First-principles data

| Formula | Symmetry | Case | Method | Remark | Result |
|---|---|---|---|---|---|
| monoclinic HfO₂ | - | substitutional Mn impurity at the Hf site (Mn_{Hf}), -1 charge state, S = 2, near-C1 symmetry | PBEsol on HSE06 geometries | - | net spin on all the Hf atoms 0.06 electrons; net spin on all the Mn atoms 3.68 electrons; net spin on all the O atoms 0.26 electrons |
| HfSiO₄ | I4₁/amd, tetragonal | missing Si atom (V_{Si}), -2 charge state, S = 1, near-C2 symmetry | DD-PBE0 on HSE06 geometries | this charge is never the stable one | net spin on all the Hf atoms -0.02 electrons; net spin on all the O atoms 2.00 electrons; net spin on all the Si atoms 0.02 electrons |